PET-OMat-S (machine-learned potential) predicts that GaIn$_{2}$N$_{3}$ (space group #6) (remark: without LO-TO splitting) has a maximum zone-center phonon frequency (no LO-TO splitting) of 601 cm^-1.
Experiment gives unstrained MgTe (β, wurtzite, P63mc) a static permittivity of 6.1. DFT (PBEsol) predicts that wurtzite MgTe (+2.4% biaxial strain in the (0001) plane, other dimensions held) has an ε(0) of 8.
DFT (PBEsol) predicts that Ga5AlP6 (space group Cm) has an a-axis lattice constant of 6.665 Å, a lattice parameter b of 11.54 Å, a cell length c of 6.665 Å, a ρ of 3.856 g/cm3, a mean NN distance of 2.355 Å and a lattice angle β of the conventional cell of 109.5 deg.
WC predicts that NiAs-type NbS (space group #194) has a density of electronic states g(E) within roughly 0.2 eV on either side of the Fermi level of 1.054 states/eV per atom, an average band velocity magnitude at E$_{F}$ of 3.139 10⁵ m/s and a total energy with respect to the P$\bar{6}$m2 structure of 359.3 meV atom⁻¹.